Computed values

rock-salt NbN; PBE; lattice parameter a 4.410 angstrom; density 8.283 g/cm3; average nearest-neighbour interatomic distance 2.205 angstrom [lab value: a = 4.419 Å (rock-salt), density 8.4 g/cm³ (NaCl type)]
In$_{2}$Ga$_{2}$P$_{3}$As [R3m, No. 160], under uniaxial strain of +1.5% in the [0001] direction; r2SCAN; hole effective mass m$_{h}$* harmonically averaged over directions 0.170 m0; E$_{strain}$ 2.182 meV atom⁻¹; tension-positive uniaxial stress 2.046 GPa
Al$_{4}$TeSe$_{2}$S [P3m1, No. 156]; r2SCAN+rVV10; mean atomic volume 26 Å³ per atom
GaTe, sheet, +3% biaxial strain in its plane; PBEsol (remark: without LO-TO splitting); ω$_{max}$(Γ) 279 cm⁻¹